Computed values

We ran PBEsol ΔSCF on r2SCAN+rVV10 geometries on a C atom (bonded to 3 H and N; one of 2 alike) of intact adsorbed SiMe3(NMe2) on pristine Mo(110) (0.89 nm⁻² coverage) (remark: not checked against measurements; at best metastable, as a reacted form is lower) and found that its C 1s core-level shift vs. C bound to 3 H and N in gas-phase DMATMS after adding the work function of the adsorbate-free surface is -0.65 eV.
When the gas-phase reaction Hf(CH3O)(MeCp)2(CH3) + B(OH)(OSiH3)2 → Hf(OB(OSiH3)2)(MeCp)2(CH3) + CH3OH (second reactant: a molecular model of boron's hydroxyl; surface modeled: silica) is calculated with transition-state theory with Eckart tunneling on PBE0-D3(BJ)//ωB97X-D3(BJ) (remark: not checked against measurements; overstated, as the saddle lies below the reactants), the log10 of the bimolecular rate constant in cm³/(molecule·s) at 100 °C (high-pressure limit) is -17.0, the log10 of the bimolecular rate constant in cm³/(molecule·s) at 200 °C (high-pressure limit) is -17.1, the log10 of the bimolecular rate constant in cm³/(molecule·s) at 300 °C (high-pressure limit) is -17.2 and the log10 of the bimolecular rate constant in cm³/(molecule·s) at 400 °C (high-pressure limit) is -17.2.
When a Ga atom (bonded to 4 O and 1 H; to 4 O without the defect; 2.18 Å from the defect) at interstitial H (charge -1; as H on metal; nearest metals Ga at 1.7 Å, Ga at 2.0 Å, Ga at 2.2 Å, Ga at 2.7 Å and Ga at 2.9 Å) in amorphous Ga-Zn oxide (Ga:Zn = 5:1) is calculated with r2SCAN (remark: such values missed their lab check; a learned potential made the glass; usually not the lowest form at this charge), the nuclear quadrupole coupling constant C_Q of ⁷¹Ga is -19.9 MHz and the asymmetry parameter η of the electric field gradient tensor is 0.37.
When Ge on Zn's site in zinc-blende ZnS in F-43m (in its lowest form at each charge) is calculated with r2SCAN (remark: not checked against measurements), the ε(1+/0) − Ev is 1.20 eV, the pressure dependence of the (+1/0) level above EV, d(ET − EV)/dP is 22 meV/GPa and the pressure coefficient of EC − ε(+1/0) is 36 meV/GPa.
When the MoCl(CO)⁺ + Cl + 2e⁻ channel in electron ionization of gaseous MoCl2(CO) is calculated with r2SCAN-D4//ωB97X-D3(BJ) (remark: not checked against measurements; a ground state's spin is unsure), the thermodynamic threshold energy at 0 K is 11.76 eV.
We ran r2SCAN on fluorine substituting for oxygen in amorphous indium gallium oxide with In:Ga = 1:5 (fluoride-type F with three Ga nearest neighbors (1.93, 2.08, 2.11 Å), defect in the +1 state) (remark: a learned potential made the glass) and found that its maximum harmonic wavenumber ν̃_max of the defect atoms, host held fixed is 472 cm^-1 and its q_Bader of that F is -0.79 e.
We ran r2SCAN on ZnO (P63mc) with Be on 6.25% of the Zn sites (2.6×10²¹ cm⁻³) (periodic array of neutral dopants, at the undoped r2SCAN lattice, site symmetry 3m) (remark: not checked against measurements) and found that its mean bond distance between the beryllium atom and its first neighbours is 1.740 Å, its shortest nearest-neighbour bond length at the beryllium atom is 1.682 Å, its longest Be nearest-neighbor bond length is 1.760 Å, its displacement of the Be atom from its ideal lattice site is 0.04 Å and its average bond length of the replaced host atom before doping is 1.973 Å.
We ran RPBE at r2SCAN's lattice on a H interstitial (H(i)) in c-indium oxide (charge +1, C1 symmetry, local vibrational mode: the 3rd highest of 4, a bend or wag of H across its bond to O) and found that its harm. freq. is 874 cm^-1.
We ran r2SCAN+rVV10 on Ca-doped, O-deficient Pca2_1 Hf0.5Zr0.5O2 with Ca on 3.12% of cation sites and O vacancies on 1.56% (charge-compensating) plus 1.56% (uncompensated) of the O sites (0 GPa, Zr16Hf15CaO62 quasirandom supercell, single configuration) (remark: not checked against measurements) and found that its theoretical band-gap energy (counting any defect levels) is 1.64 eV.
We ran r2SCAN on an O atom (of a hydroxyl; neighbours Zn at 2.05 Å (which has 4 O), In at 2.21 Å (6 O), Zn at 2.25 Å (5 O); H at 0.989 Å; 0.99 Å from the defect) at interstitial H (charge -1; as a hydroxyl; nearest metals Zn at 2.0 Å, Zn at 2.2 Å, Zn at 2.6 Å, In at 2.6 Å and Zn at 2.7 Å) in amorphous In-Zn-O with In:Zn = 1:3 (remark: not checked against measurements; a learned potential made the glass; it may ionize in a larger cell; metals trap two of the electrons, and in HSE06 such forms are almost never as stable as charge +1; without the cell's charged background, about 0.2 eV higher per unit of positive charge; with the core hole its sign may differ) and found that its ΔEB(O 1s, initial state) with respect to the pristine-film O average is 0.45 eV and its initial-state O 1s core-level shift (CLS) from the same atom's binding energy in the pristine structure is 0.46 eV.
We ran ωB97M-V/SMD//B3LYP-D4 with no outer waters on the uncharged aqueous species [Zn(NO3)(OH)(H2O)3] (distorted octahedral, singlet, ligand bound by 2 O; ligand, in any protonation state: nitrate) and found that its HOMO energy is -10.168 eV, its LUMO energy level (E_LUMO, potentially a diffuse state) is 0.545 eV, its solvation free energy (continuum model) is -177.0 kJ/mol and its molecular electric dipole moment is 11.65 D.
We ran r2SCAN on diffusion of the pair of substitutional Cu and a vacancy on N sites along the Σ5 (310)[001] symmetric tilt grain boundary in rock-salt TiN (remark: not checked against measurements) and found that its point-defect segregation energy from bulk TiN (negative if exothermic) is -4.41 eV.
We ran HSE06-D3(BJ)//r2SCAN+rVV10 on a neutral In atom on Al's site in H-covered AlN(0001) (H on three top atoms in four, 1.00 nm² cell) (remark: includes a rearrangement of the surface; its k-points omit Γ, so the gap may be too wide) and found that its theoretical gap of the thin slab with its surface states (with In in the top atomic layer (a covered site)) is 4.89 eV, its highest occupied level of the slab (with In in the top atomic layer (a covered site), relative to vacuum) is -8.49 eV, its lowest unoccupied level of the slab (with In in the top atomic layer (a covered site), relative to vacuum) is -3.60 eV, its theoretical gap of the thin slab with its surface states (with In in the top atomic layer (a threefold site)) is 3.32 eV, its highest occupied level of the slab (with In in the top atomic layer (a threefold site), relative to vacuum) is -8.49 eV and its lowest unoccupied level of the slab (with In in the top atomic layer (a threefold site), relative to vacuum) is -5.17 eV.
We ran scalar-relativistic r2SCAN on the C–W pair (neutral atoms, isolated) (lowest-lying electronic state obtained) and found that its HOMO level at 0.2 Å separation is -6.32 eV, its HOMO level at 0.25 Å separation is -6.61 eV, its HOMO level at 0.3 Å separation is -6.03 eV, its HOMO level at 0.35 Å separation is -4.85 eV, its HOMO level at 0.4 Å separation is -3.89 eV and its HOMO level at 0.45 Å separation is -3.29 eV.
We ran CCSD(T)//ωB97X-D3(BJ) on the gas-phase dissociative electron attachment e⁻ + SiCl2(NH3) → SiCl(NH3)⁻ (as loosely held pieces) + Cl (remark: not checked against measurements) and found that its thermodynamic threshold energy at 0 K is 3.79 eV.
We ran r2SCAN on an O atom (neighbours Ga at 1.83 Å (which has 4 O), In at 2.10 Å (3 O), In at 2.32 Å (5 O); 3.21 Å from the defect) at an O vacancy (charge +1; the missing O was bonded to 2 In and 1 Ga; nearest metals In at 1.5 Å, Ga at 2.6 Å, In at 2.7 Å, Zn at 3.2 Å and In at 4.7 Å) in amorphous mixed oxide of indium, gallium and zinc in the atomic proportions 4:1:1 (remark: a learned potential made the glass; this form is never the stable one in HSE06) and found that its spin-up minus spin-down s-electron count in the atomic PAW sphere is 0.005 electrons and its p component of the local spin magnetization in the PAW sphere is 0.056 electrons.
When the gas-phase DI channel e⁻ + CH3CF=CH2 → 2e⁻ + CH3CCH2 + F⁺ (parent molecule: 2-fluoropropene) is calculated with r2SCAN-D4//ωB97X-D3(BJ), the thermodynamic threshold energy at 0 K is 22.70 eV.
When the reaction O-H* + O-SiH2Cl* → (O)2SiH2* + HCl (later ligand exchange; following O-H* + SiH2Cl2 → O-SiH2Cl* + HCl; the grafted Si is bonded to one O of the surface) on amorphous InGaZnO4 surface with an OH density of 6.9 nm⁻² (surface supercell of 1.16 nm²) is calculated with r2SCAN+rVV10 (remark: not checked against measurements; may be largely strain; one patch of a glass that a learned potential made), the reaction energy to the separated products is 0.50 eV, the ΔE_rxn (adsorbed products, before desorption) is 0.01 eV and the desorption energy E_des (gaseous product) is 0.49 eV.
We ran transition-state theory on r2SCAN+rVV10 on RuO4 adsorbed on a full inhibitor layer of hexanethiol (bound by HexSH → C6H13S* + ½ H2; 5.7 per nm²) on bare Ru(0001) surface (lateral cell area 1.57 nm², under 10 Pa of gas) (remark: not checked against measurements; each molecule is taken to wait as the bound ion; the adsorbed precursor is ionized, so this holds only at about one per cell; with estimated vibrations) and found that its log10 θ_mol,eq (fractional, non-reactive) at 250 °C is -1.5.
We ran r2SCAN+rVV10 on TiO2 in the rutile structure (epitaxial (101) film, +1% in-plane biaxial strain, P1 symmetry) (remark: not checked against measurements; its symmetry isn't settled) and found that its strain energy relative to the unstrained cell is 7.7 meV per formula unit and its in-plane stress (σxx + σyy)/2 (tensile positive) is 3.6 GPa.
We ran PBEsol on lutetium-doped wurtzite AlN (8.33% of cation sites) ((0001) monodomain film, in-plane biaxial strain -2%, a single quasi-random Al44Lu4N48 configuration) (remark: not checked against measurements) and found that its piezoelectric coefficient e33 is 1.33 C/m², its piezoelectric coefficient e31 is -0.75 C/m², its piezoelectric coefficient e15 is -0.48 C/m² and its e31,f is -1.20 C/m².
When the reaction Si-F + HBr → Si-Br + HF of one molecule with one Si-F bond in fluorosilicate glass (SiOF) with 7 atomic percent fluorine (model composition Si36F8O68) (one site selected for low TS energy, d(Si–F) = 1.59 Å, attacked Si with 1 F and 3 O neighbors, leaving F with 1 Si) is calculated with r2SCAN+rVV10 (remark: barely checked against measurements; the glass is a bond-switching model; probably about 0.2 eV too low, to judge by coupled cluster on molecules), the TS energy (relative to the isolated molecule and bare glass) is 1.40 eV and the Ea (from the molecule's lowest state next to the bond) is 1.66 eV.
When one N2 molecule in amorphous sp²-bonded BN (at one cell's bottleneck, in a ring of 9 B and 9 N atoms, centred 2.13 Å from the nearest atom of the undisturbed glass, closest contact N to N 2.48 Å) is calculated with transition-state theory on r2SCAN+rVV10 (remark: not checked against measurements; the glass is a bond-switching model; for the intact gas, which may also react with the glass; uncertain by an order of magnitude or more; a real film may be far more permeable), the log10 of that cell's dilute-gas permeability in mol/(m s Pa) at 25 °C is -35.8, the log10 of that cell's dilute-gas permeability in mol/(m s Pa) at 200 °C is -28.1 and the log10 of that cell's dilute-gas permeability in mol/(m s Pa) at 400 °C is -24.2.
When an O interstitial (O(i)) in w-aluminum nitride (neutral, defect concentration 1 × 10²⁰ cm⁻³) is calculated with HSE06 (partly with r2SCAN force constants) + T-matrix and Boltzmann transport (remark: the same calculation in r2SCAN missed its lab check), the mode-averaged phonon-defect scattering rate at 2 THz with only the interatomic force constants (IFCs) perturbed is 0.43 ns⁻¹, the mode-averaged phonon-defect scattering rate at 3 THz with only the interatomic force constants (IFCs) perturbed is 2.4 ns⁻¹, the mode-averaged phonon-defect scattering rate at 4 THz with only the interatomic force constants (IFCs) perturbed is 8.6 ns⁻¹, the mode-averaged phonon-defect scattering rate at 6 THz with only the interatomic force constants (IFCs) perturbed is 76 ns⁻¹, the mode-averaged phonon-defect scattering rate at 8 THz with only the interatomic force constants (IFCs) perturbed is 80 ns⁻¹ and the mode-averaged phonon-defect scattering rate at 12 THz with only the interatomic force constants (IFCs) perturbed is 48 ns⁻¹.